## NbTaN2 (Imm2)
r2SCAN results
E_form: -1.34 eV atom⁻¹

## Ag3LuSb2S6 (R3)
r2SCAN+rVV10 results
average volume per atom: 25.7 Å³ per atom

## GaInTe2 (R3m)
r2SCAN results
modulus of elasticity in shear: 11 GPa
modulus of elasticity in tension: 27 GPa

## Th6BaK6F30 (R-3), (21-31) surface
r2SCAN results
E_surf: 0.64 J m⁻²

## Hf3N4 (I4/mmm)
r2SCAN results
modulus of elasticity in shear: 154 GPa
modulus of elasticity in tension: 381 GPa

## Pd2LaBa (P21/m)
r2SCAN results
ρ: 7.23 g/cm³
decomposition energy ΔEd (compound minus competing phases): 8 meV atom⁻¹
crystal binding energy relative to isolated atoms: 4.25 eV atom⁻¹
Fermi-level density of states: 0.56 per eV per atom

## Pt3Ni5Fe4 (Pmmm)
r2SCAN results
modulus of elasticity in shear: 89 GPa
modulus of elasticity in tension: 234 GPa

## CsKBi2Nb2WO12 (C2)
r2SCAN results
area-averaged γ of the equilibrium crystal shape (ECS): 0.34 J m⁻²
area fraction of the dominant facet family in the Wulff shape: 49 %
flatness of the Wulff construction: 2.2

## ZrMgN2 (I41/amd), (100) surface
r2SCAN results
E_surf: 1.31 J m⁻²

## Al22Mg7O40 (C2)
r2SCAN results
ρ: 3.57 g/cm³
decomposition energy ΔEd (compound minus competing phases): 25 meV atom⁻¹
crystal binding energy relative to isolated atoms: 6.21 eV atom⁻¹

## Be15In2Ge15N32 (P1)
PBEsol results
E_form: -0.65 eV atom⁻¹

## MnP-type IrSi (Pnma), (011) surface
the study of adsorption in HSE06 (starting from r2SCAN's structures) results
DFT-HSE06 adsorption energy of atomic hydrogen: -0.61 eV
adsorption energy E_ads of CO calculated with the HSE06 hybrid functional: -1.41 eV
atomic hydrogen adsorption energy minus CO adsorption energy with the HSE06 hybrid functional: 0.81 eV